Within r²SCAN+D4, an atomically thin sheet of CuB2C8N8 is found to have a conduction band minimum below the vacuum level of 7.40 eV. The (010) surface of GaAl2PSb2 [Cm] (6.3 Å film) was studied in HSE06, where its conduction band minimum below the vacuum level equals 4.77 eV.